- aqueous oxidation of the Si-H bond of Si(OSiH3)3-H (a cluster model of silicon's native oxide) by H2O2 with HF, 3 further explicit waters, etchant at 1 mol/L, its parts already together, multistep oxidation: r²SCAN-D4/SMD//B3LYP-D4 (remark: this method missed its lab check; the change with temperature is unreliable) log10(k_Eyring/s⁻¹) per bond at 80 °C with 1 mol/L pre-associated etchant 0.6
- aqueous cleavage of the Ga-N bond of Ga(OH)2(H2O)-NHGa(OH)2(H2O) (a cluster model of GaN) by H2O2 (keeping its O-O bond), 3 further explicit waters, etchant at 1 mol/L, a path on which the metal first binds the new group: ωB97M-V/C-PCM//B3LYP-D4 (remark: this method missed its lab check; the change with temperature is unreliable; the metal has fewer neighbors than in many solids, so may react far more easily than its film; the metal may hold too few waters; ωB97M-V's barriers on metals are below measured ones; forms with a further bridge, which can be much lower, were left out) base-10 logarithm of the per-bond Eyring rate in s⁻¹ at 80 °C and an etchant concentration of 1 mol L⁻¹ 2.9
- reaction Si(SiH3)2(OH)-SiH3 + HF (Si-Si cleavage, aqueous, Si cluster model), 1 further explicit water, etchant at 1 mol/L, associative path: PBE0-D3(BJ)/SMD//B3LYP-D4 (remark: this method missed its lab check; the change with temperature is unreliable; a lower path may exist) base-10 logarithm of the per-bond Eyring rate in s⁻¹ at 80 °C and an etchant concentration of 1 mol L⁻¹ -10.4
- aqueous cleavage of the Hf-O bond of Hf(OH)3-OAl(OH)2(H2O) (a cluster model of doped or mixed HfO2) by OH⁻, 3 further explicit waters, etchant at 1 mol/L, hydrolysis: LC-ωPBE-D3(BJ)/SMD//B3LYP-D4 (remark: this method missed its lab check; the change with temperature is unreliable; the metal has fewer neighbors than in many solids, so may react far more easily than its film; the metal may hold too few waters; ωB97M-V's barriers on metals are below measured ones; forms with a further bridge, which can be much lower, were left out) base-10 logarithm of the per-bond Eyring rate in s⁻¹ at 80 °C and an etchant concentration of 1 mol L⁻¹ 5.9
- OH⁻ attack on SiH(SiH3)2-H (a cluster representing silicon) with Si–H cleavage in water, 1 further explicit water, etchant at 1 mol/L, associative path: DLPNO-CCSD(T)/CBS//B3LYP-D4 plus ωB97M-V/SMD solvation (remark: this method missed its lab check; the change with temperature is unreliable; with so few waters the separated reactants lie too high, so the etchant seems too reactive) base-10 logarithm of the per-bond Eyring rate in s⁻¹ at 80 °C and an etchant concentration of 1 mol L⁻¹ 4.2
- the aqueous cleavage of the Si-O bond of Si(NHSiH3)2(OH)-OSiH3 (a cluster model of silicon oxynitride) by HF, 3 further explicit waters, etchant at 1 mol/L, associative path: PBE0-D3(BJ)/SMD//B3LYP-D4 (remark: this method missed its lab check; the change with temperature is unreliable) base-10 logarithm of the per-bond Eyring rate in s⁻¹ at 80 °C and an etchant concentration of 1 mol L⁻¹ 3.0
- Si–C scission (cluster: SiF3-CH3, model for: low-k OSG, etchant: HF, solvent: water), 4 further explicit waters, etchant at 1 mol/L, associative path: r²SCAN-D4/SMD//B3LYP-D4 (remark: this method missed its lab check; the change with temperature is unreliable) base-10 logarithm of the per-bond Eyring rate in s⁻¹ at 80 °C and an etchant concentration of 1 mol L⁻¹ -7.1
- reaction in which peracetic acid oxidizes the Si–Ge bond of the SiGe model cluster Si(SiH3)2(OH)–GeH3 in water, 3 further explicit waters, etchant at 1 mol/L, multistep oxidation: r²SCAN-D4/SMD//B3LYP-D4 (remark: this method missed its lab check; the change with temperature is unreliable; ωB97M-V's barriers for Ge and SiGe are far above those from measured etch rates) base-10 logarithm of the per-bond Eyring rate in s⁻¹ at 80 °C and an etchant concentration of 1 mol L⁻¹ 1.2
- the aqueous cleavage of the Si-H bond of Si(SiH3)2(OH)-H (a cluster model of silicon) by OH⁻, 3 further explicit waters, etchant at 1 mol/L, associative path: PBE0-D3(BJ)/SMD//B3LYP-D4 (remark: this method missed its lab check; the change with temperature is unreliable) base-10 logarithm of the per-bond Eyring rate in s⁻¹ at 80 °C and an etchant concentration of 1 mol L⁻¹ 3.8
- the aqueous cleavage of the Si-Si bond of SiH2(OH)-SiH(SiH3)2 (a cluster model of silicon) by HF, 3 further explicit waters, etchant at 1 mol/L, associative path: DLPNO-CCSD(T)/CBS//B3LYP-D4 plus ωB97M-V/SMD solvation (remark: this method missed its lab check; the change with temperature is unreliable) base-10 logarithm of the per-bond Eyring rate in s⁻¹ at 80 °C and an etchant concentration of 1 mol L⁻¹ 0.3
- aqueous cleavage of the Si-C bond of Si(OH)3-C≡CH (a cluster model of a low-k film, as made or after a plasma) by HF2⁻, 3 further explicit waters, etchant at 1 mol/L, associative path: DLPNO-CCSD(T)/CBS//B3LYP-D4 plus ωB97M-V/SMD solvation (remark: this method missed its lab check; the change with temperature is unreliable; B3LYP-D4 and ωB97M-V disagree, so the saddle may be misplaced) base-10 logarithm of the per-bond Eyring rate in s⁻¹ at 80 °C and an etchant concentration of 1 mol L⁻¹ 2.3
- cleavage of the Ge–Sn bond by HF in water for the GeH3-SnH3 cluster model of GeSn, 3 further explicit waters, etchant at 1 mol/L, direct path with no adduct: LC-ωPBE-D3(BJ)/SMD//B3LYP-D4 (remark: this method missed its lab check; the change with temperature is unreliable) base-10 logarithm of the per-bond Eyring rate in s⁻¹ at 80 °C and an etchant concentration of 1 mol L⁻¹ -11.3
- the aqueous cleavage of the Si-N bond of Si(OH)3-NHSi(OH)3 (a cluster model of silicon nitride) by HF, 3 further explicit waters, etchant at 1 mol/L, associative path: PBE0-D3(BJ)/SMD//B3LYP-D4 (remark: this method missed its lab check; the change with temperature is unreliable; ωB97M-V's Si-N barriers are far below those from measured etch rates) base-10 logarithm of the per-bond Eyring rate in s⁻¹ at 80 °C and an etchant concentration of 1 mol L⁻¹ 4.5
- aqueous cleavage of the Si-Cl bond of Si(OSiH3)3-Cl (a cluster model of SiO2 with leftover Cl) by HF, 3 further explicit waters, etchant at 1 mol/L, direct path with no adduct: ωB97M-V/C-PCM//B3LYP-D4 (remark: this method missed its lab check; the change with temperature is unreliable) base-10 logarithm of the per-bond Eyring rate in s⁻¹ at 80 °C and an etchant concentration of 1 mol L⁻¹ 1.9
- aqueous cleavage of the Si-H bond of Si-H at a corner of a ten-atom cage cut from silicon and capped with H, as on a (111) face (a cluster model of silicon) by HF, 3 further explicit waters, etchant at 1 mol/L, direct path with no adduct: ωB97M-V/C-PCM//B3LYP-D4 (remark: this method missed its lab check; the change with temperature is unreliable) base-10 logarithm of the per-bond Eyring rate in s⁻¹ at 80 °C and an etchant concentration of 1 mol L⁻¹ -8.4
- aqueous oxidation of the Si-Ge bond of SiH-Ge at a corner of a ten-atom cage cut from silicon and capped with H, as on a (111) face, with Si elsewhere (a cluster model of SiGe) by HO2⁻, 3 further explicit waters, etchant at 1 mol/L, multistep oxidation: LC-ωPBE-D3(BJ)/SMD//B3LYP-D4 (remark: this method missed its lab check; the change with temperature is unreliable; ωB97M-V's barriers for Ge and SiGe are far above those from measured etch rates) base-10 logarithm of the per-bond Eyring rate in s⁻¹ at 80 °C and an etchant concentration of 1 mol L⁻¹ -3.1
- the aqueous cleavage of the Si-O bond of SiF2-O in the ring SiF2O(SiH2O)4 (a cluster model of SiO2) by HF with H3O⁺, 3 further explicit waters, etchant at 1 mol/L, its parts already together, associative path: r²SCAN-D4/SMD//B3LYP-D4 (remark: this method missed its lab check; the change with temperature is unreliable) log10(k_Eyring/s⁻¹) per bond at 80 °C with 1 mol/L pre-associated etchant 3.6
- the aqueous cleavage of the Hf-O bond of Hf(OH)3-OAl(OH)2(H2O) (a cluster model of doped or mixed HfO2) by HCl, 3 further explicit waters, etchant at 1 mol/L, its parts already together, a path on which the metal first binds the new group: ωB97M-V/C-PCM//B3LYP-D4 (remark: this method missed its lab check; the change with temperature is unreliable; the metal has fewer neighbors than in many solids, so may react far more easily than its film; the metal may hold too few waters; ωB97M-V's barriers on metals are below measured ones; forms with a further bridge, which can be much lower, were left out) log10(k_Eyring/s⁻¹) per bond at 80 °C with 1 mol/L pre-associated etchant 3.7
- aqueous-phase scission of the titanium–oxygen bond in Ti(OH)3-OTi(OH)3 (a molecular model for TiO2) by the OH⁻ ion, 3 further explicit waters, etchant at 1 mol/L, hydrolysis: LC-ωPBE-D3(BJ)/SMD//B3LYP-D4 (remark: this method missed its lab check; the change with temperature is unreliable; the metal has fewer neighbors than in many solids, so may react far more easily than its film; the metal may hold too few waters; ωB97M-V's barriers on metals are below measured ones; forms with a further bridge, which can be much lower, were left out) base-10 logarithm of the per-bond Eyring rate in s⁻¹ at 80 °C and an etchant concentration of 1 mol L⁻¹ 7.1
- the aqueous cleavage of the Si-N bond of Si(NH2)2F-NHSiH3 (a cluster model of silicon nitride) by F⁻, 1 further explicit water, etchant at 1 mol/L, associative path: PBE0-D3(BJ)/SMD//B3LYP-D4 (remark: this method missed its lab check; the change with temperature is unreliable; with so few waters the separated reactants lie too high, so the etchant seems too reactive; ωB97M-V's Si-N barriers are far below those from measured etch rates) base-10 logarithm of the per-bond Eyring rate in s⁻¹ at 80 °C and an etchant concentration of 1 mol L⁻¹ 0.2
- aqueous cleavage of the Si-Cl bond of Si(SiH3)3-Cl (a cluster model of silicon after a halogen's etch) by water (helped by F⁻), 3 further explicit waters, etchant at 1 mol/L, direct path with no adduct: ωB97M-V/C-PCM//B3LYP-D4 (remark: this method missed its lab check; the change with temperature is unreliable; rough, as its top isn't a saddle) base-10 logarithm of the per-bond Eyring rate in s⁻¹ at 80 °C and an etchant concentration of 1 mol L⁻¹ 2.3
- the aqueous cleavage of the Si-O bond of Si(CH(CH3)2)(OH)2-OSiH3 (a cluster model of a low-k film or a silane's monolayer) by HF2⁻, 3 further explicit waters, etchant at 1 mol/L, associative path: PBE0-D3(BJ)/SMD//B3LYP-D4 (remark: this method missed its lab check; the change with temperature is unreliable) base-10 logarithm of the per-bond Eyring rate in s⁻¹ at 80 °C and an etchant concentration of 1 mol L⁻¹ 1.0
- reaction of H3O⁺(aq) with the SiO2 model cluster Si(OH)F2-OSi(OH)3 that hydrolyzes the Si–O bond, 3 further explicit waters, etchant at 1 mol/L, associative path: ωB97M-V/C-PCM//B3LYP-D4 (remark: this method missed its lab check; the change with temperature is unreliable; probably too high, as the hydronium must stay beside the bond) base-10 logarithm of the per-bond Eyring rate in s⁻¹ at 80 °C and an etchant concentration of 1 mol L⁻¹ -1.1, base-10 logarithm of the per-bond Eyring rate in s⁻¹ at 160 °C and an etchant concentration of 1 mol L⁻¹ -0.5
- reaction of H3O⁺(aq) with the SiCN model cluster Si(NH2)3-N(CH3)SiH3 that hydrolyzes the Si–N bond, 3 further explicit waters, etchant at 1 mol/L, associative path: r²SCAN-D4/SMD//B3LYP-D4 (remark: this method missed its lab check; the change with temperature is unreliable; probably overstates the barrier, as another protonated group would leave first; ωB97M-V's Si-N barriers are far below those from measured etch rates) base-10 logarithm of the per-bond Eyring rate in s⁻¹ at 80 °C and an etchant concentration of 1 mol L⁻¹ 3.6, base-10 logarithm of the per-bond Eyring rate in s⁻¹ at 160 °C and an etchant concentration of 1 mol L⁻¹ 5.1